According to transition-state theory on ωB97M-V//PBE0-D3(BJ), the gas-phase reaction SnMe3(NEt2) → SnHMe3 + EtN=CHMe (remark: not checked against measurements) has a log10 k∞ (s⁻¹) at 200 °C of -14.3, a log10 k∞ (s⁻¹) at 300 °C of -9.4 and a log10 k∞ (s⁻¹) at 400 °C of -6.0.
According to transition-state theory on r2SCAN-D4//PBE0-D3(BJ), the gas-phase reaction S(NEt2)2 → S(NHEt)(NEt2) + C2H4 (remark: not checked against measurements) has a log10 k∞ (s⁻¹) at 200 °C of -15.8, a log10 k∞ (s⁻¹) at 300 °C of -10.7 and a log10 k∞ (s⁻¹) at 400 °C of -7.1.
At the transition-state theory on r2SCAN-D4//PBE0-D3(BJ) level, the gas-phase reaction SnMe3(iPr) → SnHMe3 + propene (remark: not checked against measurements) shows a log10 k∞ (s⁻¹) at 200 °C of -20.6, a log10 k∞ (s⁻¹) at 300 °C of -14.6 and a log10 k∞ (s⁻¹) at 400 °C of -10.4.
According to transition-state theory on r2SCAN-D4//PBE0-D3(BJ), the gas-phase reaction W(NEtMe)5 → W(NHMe)(NEtMe)4 + C2H4 (remark: not checked against measurements) has a log10 k∞ (s⁻¹) at 200 °C of -11.9, a log10 k∞ (s⁻¹) at 300 °C of -7.5 and a log10 k∞ (s⁻¹) at 400 °C of -4.4.
At the transition-state theory on ωB97M(2)//PBE0-D3(BJ) level, the gas-phase reaction ZnH(NEt2) → ZnH2 + EtN=CHMe (remark: not checked against measurements) shows a log10 k∞ (s⁻¹) at 200 °C of -5.3, a log10 k∞ (s⁻¹) at 300 °C of -1.9 and a log10 k∞ (s⁻¹) at 400 °C of 0.5.
At the transition-state theory on PBE0-D3(BJ) level, the gas-phase reaction BiH2(NEtMe) → BiH3 + MeN=CHMe (remark: not checked against measurements) shows a log10 k∞ (s⁻¹) at 200 °C of -13.2, a log10 k∞ (s⁻¹) at 300 °C of -8.6 and a log10 k∞ (s⁻¹) at 400 °C of -5.3.
At the transition-state theory on r2SCAN-D4//PBE0-D3(BJ) level, the gas-phase reaction PH2(NEt2) → PH + HNEt2 (remark: not checked against measurements; the products need a change of spin) shows a log10 k∞ (s⁻¹) at 200 °C of -8.9, a log10 k∞ (s⁻¹) at 300 °C of -5.0 and a log10 k∞ (s⁻¹) at 400 °C of -2.3.
According to transition-state theory on PBE0-D3(BJ), the gas-phase reaction PH2Ph → PH + C6H6 (remark: not checked against measurements; a structure keeps a stray imaginary mode; the products need a change of spin) has a log10 k∞ (s⁻¹) at 200 °C of -12.6, a log10 k∞ (s⁻¹) at 300 °C of -8.0 and a log10 k∞ (s⁻¹) at 400 °C of -4.8.
According to transition-state theory on PBE0-D3(BJ), the gas-phase reaction Ti(iBu)Cl3 → TiHCl3 + Me2C=CH2 (remark: not checked against measurements; the saddle lies below the separated products) has a log10 k∞ (s⁻¹) at 200 °C of 0.1, a log10 k∞ (s⁻¹) at 300 °C of 2.4 and a log10 k∞ (s⁻¹) at 400 °C of 4.0.
According to transition-state theory on ωB97M-V//PBE0-D3(BJ), the gas-phase reaction B(NHtBu)3 → B(NH2)(NHtBu)2 + Me2C=CH2 (remark: not checked against measurements) has a log10 k∞ (s⁻¹) at 200 °C of -18.4, a log10 k∞ (s⁻¹) at 300 °C of -12.9 and a log10 k∞ (s⁻¹) at 400 °C of -9.1.
According to transition-state theory on ωB97M(2)//PBE0-D3(BJ), the gas-phase reaction TaF4(OEt) → TaHF4 + MeCHO (remark: not checked against measurements; the saddle lies below the separated products) has a log10 k∞ (s⁻¹) at 200 °C of -7.9, a log10 k∞ (s⁻¹) at 300 °C of -4.2 and a log10 k∞ (s⁻¹) at 400 °C of -1.6.
According to transition-state theory on ωB97M-V//PBE0-D3(BJ), the gas-phase reaction SiCl3(O2CH) → SiHCl3 + CO2 (remark: not checked against measurements) has a log10 k∞ (s⁻¹) at 200 °C of -13.8, a log10 k∞ (s⁻¹) at 300 °C of -9.1 and a log10 k∞ (s⁻¹) at 400 °C of -5.8.
According to transition-state theory on r2SCAN-D4//PBE0-D3(BJ), the gas-phase reaction GeCl3(O2CH) → GeHCl3 + CO2 (remark: not checked against measurements) has a log10 k∞ (s⁻¹) at 200 °C of -6.7, a log10 k∞ (s⁻¹) at 300 °C of -3.2 and a log10 k∞ (s⁻¹) at 400 °C of -0.8.
According to transition-state theory on CCSD(T)//PBE0-D3(BJ), the gas-phase reaction Ga(NEtMe) → GaH + MeN=CHMe (remark: not checked against measurements; the saddle lies below the separated products) has a log10 k∞ (s⁻¹) at 200 °C of -1.7, a log10 k∞ (s⁻¹) at 300 °C of 1.0 and a log10 k∞ (s⁻¹) at 400 °C of 2.9.
According to transition-state theory on r2SCAN-D4//PBE0-D3(BJ), the gas-phase reaction AlCl2(OiPr) → AlHCl2 + Me2CO (remark: not checked against measurements; the saddle lies below the separated products) has a log10 k∞ (s⁻¹) at 200 °C of -0.5, a log10 k∞ (s⁻¹) at 300 °C of 3.0 and a log10 k∞ (s⁻¹) at 400 °C of 5.0.
According to transition-state theory on ωB97M-V//PBE0-D3(BJ), the gas-phase reaction ZnCl(OiPr) → ZnHCl + Me2CO (remark: not checked against measurements) has a log10 k∞ (s⁻¹) at 200 °C of -1.7, a log10 k∞ (s⁻¹) at 300 °C of 0.9 and a log10 k∞ (s⁻¹) at 400 °C of 2.8.
According to transition-state theory on CCSD(T)//PBE0-D3(BJ), the gas-phase reaction Sb(NHMe)3 → SbH(NHMe)2 + HN=CH2 (remark: not checked against measurements) has a log10 k∞ (s⁻¹) at 200 °C of -9.7, a log10 k∞ (s⁻¹) at 300 °C of -5.7 and a log10 k∞ (s⁻¹) at 400 °C of -2.9.
According to transition-state theory on CCSD(T)//ωB97M-V, the gas-phase reaction ZrEt4 → ZrHEt3 + C2H4 (remark: not checked against measurements; the saddle lies below the separated products) has a log10 k∞ (s⁻¹) at 200 °C of -0.2, a log10 k∞ (s⁻¹) at 300 °C of 1.8 and a log10 k∞ (s⁻¹) at 400 °C of 3.3.
According to transition-state theory on r2SCAN-D4//ωB97M-V, the gas-phase reaction GeH3(iPr) → GeH4 + propene (remark: not checked against measurements) has a log10 k∞ (s⁻¹) at 200 °C of -28.4, a log10 k∞ (s⁻¹) at 300 °C of -21.1 and a log10 k∞ (s⁻¹) at 400 °C of -15.9.
At the transition-state theory on ωB97M(2)//PBE0-D3(BJ) level, the gas-phase reaction Pb(OEt)4 → PbH(OEt)3 + MeCHO (remark: not checked against measurements) shows a log10 k∞ (s⁻¹) at 200 °C of -7.7, a log10 k∞ (s⁻¹) at 300 °C of -4.0 and a log10 k∞ (s⁻¹) at 400 °C of -1.4.
According to transition-state theory on r2SCAN-D4//PBE0-D3(BJ), the gas-phase reaction GaCl2(NMe2) → GaHCl2 + MeN=CH2 (remark: not checked against measurements) has a log10 k∞ (s⁻¹) at 200 °C of -5.7, a log10 k∞ (s⁻¹) at 300 °C of -2.4 and a log10 k∞ (s⁻¹) at 400 °C of 0.0.
At the transition-state theory on ωB97M-V//PBE0-D3(BJ) level, the gas-phase reaction Ge(OtBu)4 → Ge(OH)(OtBu)3 + Me2C=CH2 (remark: not checked against measurements) shows a log10 k∞ (s⁻¹) at 200 °C of -11.1, a log10 k∞ (s⁻¹) at 300 °C of -6.7 and a log10 k∞ (s⁻¹) at 400 °C of -3.5.
According to transition-state theory on r2SCAN-D4//PBE0-D3(BJ), the gas-phase reaction Sr(OEt)2 → Sr(OH)(OEt) + C2H4 (remark: not checked against measurements) has a log10 k∞ (s⁻¹) at 200 °C of -14.4, a log10 k∞ (s⁻¹) at 300 °C of -9.6 and a log10 k∞ (s⁻¹) at 400 °C of -6.2.
At the transition-state theory on r2SCAN-D4//PBE0-D3(BJ) level, the gas-phase reaction BMe2(NMe2) → BHMe2 + MeN=CH2 (remark: not checked against measurements) shows a log10 k∞ (s⁻¹) at 200 °C of -13.6, a log10 k∞ (s⁻¹) at 300 °C of -8.9 and a log10 k∞ (s⁻¹) at 400 °C of -5.6.